First-principles data

Compound	Space group	System	Functional	Remark	Heat of formation [eV/atom]	experiment
Ti6GaAl5	C2/m	-	DFT (PBEsol)	-	-0.43	-
Ta2WNb2MoC3N3	Cm	-	PET-OMat-S (machine-learned potential)	-	-0.59	-
Si3Ge2Sn	P3m1	-	SevenNet-l3i5 (machine-learned potential)	-	0.09	-
hexagonal GaTe	P63/mmc	-	PBE+D3(BJ)	-	-0.31	GaTe (C2/m): formation enthalpy = -78 kJ/mol (298 K, calorimetry)
Co4NiPt2Cu5	Pmm2	-	DFT (r2SCAN)	doubtful: it includes the strain energy of another functional's geometry	0.03	-
SnGeSe2	P21/m	sheet, 1-layer slab	rev-vdW-DF2	-	-0.28	-
HfPtSi2	Pmc21	-	DFT (PBE)	doubtful: it includes the strain energy of another functional's geometry	-0.54	-
LiScTe2	R3m	-	DFT (PBE)	doubtful: it includes the strain energy of another functional's geometry	-0.95	-